AgCuZnAl [F-43m]
functional: DFT (PBEsol)
volume: 14.1 Å³ per atom